Calculated properties

o-hafnia (space group Pca2_1), W incorporated on the Hf sublattice, q = -3, S = 1/2, approximately C1 symmetry by PBEsol on HSE06 geometries (remark: the electron may be partly the host's own) => total spin-up minus spin-down population of the Hf atoms 0.04 electrons, total spin-up minus spin-down population of the O atoms 0.22 electrons, total spin-up minus spin-down population of the W atoms 0.74 electrons
HfZrO4 (space group Pc), La on Zr's site next to La on Zr's site, polar orthorhombic phase, Hf and Zr in alternate (001) planes, charge -1, spin 1/2, about C1 symmetry by DD-PBE0 on HSE06 geometries (remark: this charge is never the stable one) => total spin-up minus spin-down population of the Hf atoms 0.00 electrons, total spin-up minus spin-down population of the La atoms 0.03 electrons, total spin-up minus spin-down population of the O atoms 0.99 electrons, total spin-up minus spin-down population of the Zr atoms -0.02 electrons
monoclinic zirconium dioxide, Hf-Ti pair (Hf(Zr)–Ti(Zr)), q = -1, S = 1/2, approximately C1 symmetry by PBEsol on HSE06 geometries => total spin-up minus spin-down population of the Hf atoms 0.00 electrons, total spin-up minus spin-down population of the O atoms 0.11 electrons, total spin-up minus spin-down population of the Ti atoms 0.79 electrons, total spin-up minus spin-down population of the Zr atoms 0.10 electrons
beta-silicon nitride (space group P6_3/m), Hf-vacancy pair (Hf(Si)–v(N)), -2 charge state, spin-1/2, at the N site with 3 Si neighbors at an average distance of 1.74 Å, near-Cs symmetry by PBEsol on HSE06 geometries => total spin-up minus spin-down population of the Hf atoms 0.42 electrons, total spin-up minus spin-down population of the N atoms 0.26 electrons, total spin-up minus spin-down population of the Si atoms 0.32 electrons
HfSiO4 (space group I41/amd), Sn on Hf's site, charge -1, spin 1/2, about D2d symmetry by PBEsol on HSE06 geometries (remark: this charge is never the stable one) => total spin-up minus spin-down population of the Hf atoms 0.02 electrons, total spin-up minus spin-down population of the O atoms 0.54 electrons, total spin-up minus spin-down population of the Si atoms 0.03 electrons, total spin-up minus spin-down population of the Sn atoms 0.40 electrons